Simulation summary

La₃GdO₄Cl₄ [No. 25] | HSE06 | computed least direct gap 5.75 eV
K₂Pu₂O₇ [No. 11] | r2SCAN+U | nearest neighbours (Pu–O) 1.80 Å | nearest neighbours (K–O) 2.65 Å
Ti₃BiH [No. 221] | r2SCAN | net magnetic moment 0.00 μB per atom
C₂H₆CsF₂Ga [No. 15] | r2SCAN+rVV10 | bulk modulus 11 GPa